First-principles data

crystal; space group; system; method; calculated smallest direct gap [eV]; measured
TiIrBi; F-43m, cubic; at 2 GPa; hybrid DFT (HSE06); 1.542; -
ordered InP0.75Sb0.25; I-42m, tetragonal; -; hybrid DFT (HSE06); 0.904; -
Li2CdSnS4; I-42m, tetragonal; +3% biaxial strain in the (001) plane; rMGGAC; 2.690; unstrained Li2CdSnS4 (orthorhombic, Pmn21): band gap = 3.26 eV
chalcopyrite Ga0.5Al0.5As; I-42d, tetragonal; -; DFT (LDA); 1.023; -